Computed values

r2SCAN gives GaZn<sub>2</sub>Ag (space group R3m) a formation energy from the elements of 0.03 eV atom⁻¹. r2SCAN gives SrRh2SnSb (space group P4/nmm) a formation energy from the elements of -0.71 eV atom⁻¹. r2SCAN predicts that Ag<sub>4</sub>Ca<sub>5</sub> (space group C2/m) has a formation energy from the elements of -0.26 eV atom⁻¹. r2SCAN predicts that Pd<sub>5</sub>Ca<sub>2</sub>Si<sub>3</sub> (space group Ibam) has a formation energy from the elements of -0.77 eV atom⁻¹. r2SCAN predicts that Pd<sub>2</sub>W (space group Immm) has a formation energy from the elements of -0.04 eV atom⁻¹. r2SCAN predicts that PtRh<sub>2</sub>Fe<sub>5</sub> (space group I4/mmm) has a formation energy from the elements of -0.20 eV atom⁻¹. r²SCAN+rVV10 gives C<sub>18</sub>H<sub>16</sub>FNO (space group P2<sub>1</sub>) a formation energy from the elements of -0.07 eV atom⁻¹. r2SCAN gives Cu<sub>11</sub>Sr<sub>3</sub> (space group Immm) a formation energy from the elements of -0.02 eV atom⁻¹. r2SCAN predicts that ordered Hf<sub>2</sub>Sn<sub>0.5</sub>Si<sub>0.5</sub> (space group P4/mcc) has a formation energy from the elements of -0.55 eV atom⁻¹. r2SCAN gives In<sub>4</sub>Au<sub>3</sub>Ca<sub>2</sub> (space group Pnma) a formation energy from the elements of -0.63 eV atom⁻¹. r²SCAN+U gives V<sub>2</sub>CrRbO<sub>7</sub> (space group P2/c) a formation energy from the elements of -2.40 eV atom⁻¹. r2SCAN predicts that calcium monoaluminate (CaAl<sub>2</sub>O<sub>4</sub>) (space group P2<sub>1</sub>) has a formation energy from the elements of -3.31 eV atom⁻¹. Experimentally, CaAl2O4 (P21/c) has a formation enthalpy of -3.445 eV/atom (298 K). r²SCAN+rVV10 predicts that PtK<sub>3</sub>P<sub>2</sub> (space group C2/c) has a formation energy from the elements of -0.54 eV atom⁻¹. r2SCAN predicts that Cu<sub>2</sub>SrCs<sub>2</sub>H<sub>6</sub> (space group R-3m) has a formation energy from the elements of -0.23 eV atom⁻¹. r2SCAN gives Pd<sub>6</sub>MnGe (space group P4/mmm) a formation energy from the elements of -0.34 eV atom⁻¹. r²SCAN+U predicts that SnMnRb<sub>2</sub>O<sub>4</sub> (space group I-4) has a formation energy from the elements of -1.84 eV atom⁻¹. r2SCAN predicts that MgRb<sub>2</sub>H<sub>3</sub>F (space group Immm) has a formation energy from the elements of -1.08 eV atom⁻¹. r²SCAN+rVV10 gives ordered Hf<sub>0.5</sub>Zr<sub>0.5</sub>NI (space group Pmm2) a formation energy from the elements of -1.67 eV atom⁻¹. r²SCAN+rVV10 gives Cs3RbPo2 (space group P-4m2) a formation energy from the elements of -1.09 eV atom⁻¹. r2SCAN gives Ba4CaF10 (space group I4/m) a formation energy from the elements of -4.17 eV atom⁻¹. r2SCAN gives Cu<sub>2</sub>RhLa<sub>8</sub> (space group C2/m) a formation energy from the elements of -0.20 eV atom⁻¹. r²SCAN+rVV10 predicts that Cs2Pr2PaS6 (space group C2/m) has a formation energy from the elements of -2.06 eV atom⁻¹. r²SCAN+rVV10 predicts that C<sub>2</sub>H<sub>10</sub>MgN<sub>8</sub>O<sub>4</sub> (space group P2<sub>1</sub>/c) has a formation energy from the elements of -0.58 eV atom⁻¹. r2SCAN gives triclinic europium(III) borate a formation energy from the elements of -2.99 eV atom⁻¹.